Simulation summary

Within r2SCAN meta-GGA, WSnO5 (I4mm) (at 12 GPa) (remark: doubtful) is found to have a hole effective mass mh* harmonically averaged over directions of 1.470 m0.
CrTaP2 (P3m1) was studied in DFT (PBE), where its total magnetic moment per atom equals 0.35 μB/atom.
3R-NbS2 was studied in PBE+D3(BJ), where its density of states N(E) averaged over approximately EF ± 0.2 eV equals 0.858 states/eV per atom and its Fermi velocity averaged over the Fermi surface equals 2.494 10⁵ m/s.
α-VAg3O4 (ε_biax = -2.25% in the (001) plane) was studied in PET-OMAD-S+D3(BJ) (machine-learned potential), where its strain-induced change in total energy equals 2.940 meV atom⁻¹ and its mean biaxial stress (tension positive) equals -1.565 GPa.